Crystal	Symmetry	Functional	Mean on site force constant (Bi) [N/m]	Mean on site force constant (In) [N/m]	Mean on site force constant (Se) [N/m]
Bi3InSe6	R3m, no. 160	r²SCAN+rVV10	93	91	80